Calculated properties

DFT-PBE gives orthorhombic Co2 Pt1 Si6 in Immm a density of states within about 0.2 eV of the Fermi energy of 0.296 states/eV per atom.